cubic gallium(III) phosphide, Mg replacing Ga neighboring Mg replacing Ga, charge -1, spin 1/2, about C2v symmetry, nucleus: P with 3 Ga at 2.33 to 2.35 Å and 1 Mg at 2.48 Å, 3.89 Å from the atom with the most spin, mean of 2 alike by PBEsol on HSE06 geometries (remark: probably depends on the cell's size; the isotropic part lacks core polarization; in a test radical the isotropic part was over 25% off the all-electron value) -> isotropic ³¹P hyperfine coupling a 30.8 MHz, axial ³¹P hyperfine coupling b (A∥ = a + 2b) 28.0 MHz